Calculated properties

La3IrIn3Ge2 (P-62m, #189)
functional: DFT (r2SCAN)
resistivity times mean free path along worst axis: 61.2 ×10⁻¹⁶ Ω m²

RhInSn (I4/mmm, #139)
functional: DFT (r2SCAN)
resistivity times mean free path along worst axis: 19.2 ×10⁻¹⁶ Ω m²

HfFe4B2 (P42/mnm)
functional: DFT (r2SCAN)
resistivity times mean free path along worst axis: 13.5 ×10⁻¹⁶ Ω m²
spin polarisation of current: 43 %

InGa2Sn4 (Cmmm)
functional: DFT (r2SCAN)
resistivity times mean free path along worst axis: 12.0 ×10⁻¹⁶ Ω m²

Rh5PdIn6 (Cmmm, #65)
functional: DFT (r2SCAN)
resistivity times mean free path along worst axis: 18.8 ×10⁻¹⁶ Ω m²

ScGa6Al (P4/mmm, #123)
functional: DFT (r2SCAN)
resistivity times mean free path along worst axis: 10.5 ×10⁻¹⁶ Ω m²

PdPtAgAl (P4mm, #99)
functional: DFT (r2SCAN)
resistivity times mean free path along worst axis: 12.6 ×10⁻¹⁶ Ω m²

Ca2Au2Sn3 (C2/m, #12)
functional: DFT (r2SCAN)
resistivity times mean free path along worst axis: 20.8 ×10⁻¹⁶ Ω m²

Zr3Ir2Cu (Cmmm, #65)
functional: DFT (r2SCAN)
resistivity times mean free path along worst axis: 12.3 ×10⁻¹⁶ Ω m²

Zr2BiSb2 (P4/mbm)
functional: DFT (r2SCAN)
resistivity times mean free path along worst axis: 27.4 ×10⁻¹⁶ Ω m²

ordered Ta2.5Nb2.5Si3 (Cm, #8)
functional: DFT (r2SCAN)
resistivity times mean free path along worst axis: 28.2 ×10⁻¹⁶ Ω m²

Y3NbFe8 (R3m, #160)
functional: DFT (r2SCAN)
resistivity times mean free path along worst axis: 38.3 ×10⁻¹⁶ Ω m²
spin polarisation of current: 57 %

La4ZnIn3 (P4/mmm)
functional: DFT (r2SCAN)
resistivity times mean free path along worst axis: 27.6 ×10⁻¹⁶ Ω m²

Hf3CSe3 (P21/m, #11)
functional: DFT (r2SCAN)
resistivity times mean free path along worst axis: 363 ×10⁻¹⁶ Ω m²

VMn6Ge (P4/mmm, #123)
functional: DFT (r2SCAN)
resistivity times mean free path along worst axis: 13.7 ×10⁻¹⁶ Ω m²
spin polarisation of current: 45 %

Ba2ZnSn3 (Fmmm, #69)
functional: DFT (r2SCAN)
resistivity times mean free path along worst axis: 111 ×10⁻¹⁶ Ω m²

Hf2ZnGe4 (Cmcm, #63)
functional: DFT (r2SCAN)
resistivity times mean free path along worst axis: 90.7 ×10⁻¹⁶ Ω m²

IrAuIn3 (P2, #3)
functional: DFT (r2SCAN)
resistivity times mean free path along worst axis: 34.1 ×10⁻¹⁶ Ω m²

Y8Si3AsTe3 (R-3m, #166)
functional: r²SCAN+rVV10
resistivity times mean free path along worst axis: 63.5 ×10⁻¹⁶ Ω m²

YCrRh4Ga2 (P4/mmm, #123)
functional: DFT (r2SCAN)
resistivity times mean free path along worst axis: 127 ×10⁻¹⁶ Ω m²

Pd5P2 (C2/c, #15)
functional: DFT (r2SCAN)
resistivity times mean free path along worst axis: 31.6 ×10⁻¹⁶ Ω m²

LiCdZnF6 (P42nm, #102)
functional: DFT (r2SCAN)
resistivity times mean free path along worst axis: 572 ×10⁻¹⁶ Ω m²
spin polarisation of current: -100 %

HfZrCo2Zn (Imm2)
functional: DFT (r2SCAN)
resistivity times mean free path along worst axis: 29.8 ×10⁻¹⁶ Ω m²

LaPtGaAl2 (I4mm, #107)
functional: DFT (r2SCAN)
resistivity times mean free path along worst axis: 21.5 ×10⁻¹⁶ Ω m²